Simulation summary

When the (001) surface plane of rock-salt PbTe (space group Fm-3m, cubic) (12.9 Å film) is calculated with TPSS (remark: doubtful: it includes the strain energy of another functional's geometry), the surface energy per unit area is 0.15 J/m^2.
We ran SCAN on the (100) surface plane of tetragonal LiBeAs (space group P4/nmm, tetragonal) (9.4 Å film) (remark: doubtful: it includes the strain energy of another functional's geometry) and found that its surface energy per unit area is 0.68 J/m^2.
We ran DFT-PBE on the (010) surface plane of monoclinic ordered Hf0.5Ti0.5O2 (space group P2_1/m, monoclinic) (5.5 Å film) and found that its surface energy per unit area is 0.90 J/m^2.
We ran MACE-MPA-0 (machine-learned potential) on the (101) surface plane of tetragonal Na2Zn (space group I4/mcm, tetragonal) (11.2 Å film) and found that its surface energy per unit area is 0.24 J/m^2.
We ran PBEsol+D3(BJ) on the (110) surface plane of β-HgS (16.7 Å film) and found that its surface energy per unit area is 0.53 J/m^2.
When the (100) surface plane of tetragonal RuNiAl3 (space group I4mm, tetragonal) (9.2 Å film) is calculated with DFT-r2SCAN, the surface energy per unit area is 2.47 J/m^2.
We ran PET-OMat-S (machine-learned potential) on the (11-20) surface plane of rhombohedral ordered K0.5Na0.5I (space group R-3m, rhombohedral) (4.7 Å film) and found that its surface energy per unit area is 0.12 J/m^2.
We ran DFT-r2SCAN on the (100) surface of ε-Ag3Sn (space group Pmmn) (9.6 Å film) and found that its surface energy per unit area is 0.67 J/m^2.
We ran DFT (LDA) on the (101) surface of TiV4Si3 (space group I4/mcm) (4.2 Å film) (remark: doubtful: it includes the strain energy of another functional's geometry) and found that its surface energy per unit area is 2.41 J/m^2.
We ran DFT-PBEsol on the (010) surface plane of orthorhombic SnS (space group Pnma, orthorhombic) (8.0 Å film) and found that its surface energy per unit area is 0.43 J/m^2.
When the (110) surface plane of orthorhombic Ba2PtH6 (space group Cmce, orthorhombic) (8.2 Å film) is calculated with PET-MAD-S 1.6 (machine-learned potential), the surface energy per unit area is 0.58 J/m^2.
When the (001) surface plane of tetragonal ordered Sn0.5Ge0.5O2 (space group I4_1/a, tetragonal) (8.0 Å film) is calculated with CHGNet 0.3.0 (machine-learned potential), the surface energy per unit area is 0.34 J/m^2.
When the (100) surface plane of monoclinic Co4Pt2Ni (space group C2/m, monoclinic) (4.2 Å film) is calculated with EAM (force field), the surface energy per unit area is 2.49 J/m^2.
When the (110) surface plane of rock-salt CrN (space group Fm-3m, cubic) (4.3 Å film) is calculated with DFT-PBEsol (remark: not the ground state), the surface energy per unit area is 2.25 J/m^2.
When the (11-20) surface plane of rhombohedral Ti2CN (space group R-3m, rhombohedral) (7.6 Å film) is calculated with PET-MAD-S 1.6 (machine-learned potential), the surface energy per unit area is 3.59 J/m^2.
When the (100) surface plane of tetragonal LiFeAs (space group P4/nmm, tetragonal) (5.7 Å film) is calculated with DFT-PBE, the surface energy per unit area is 1.10 J/m^2.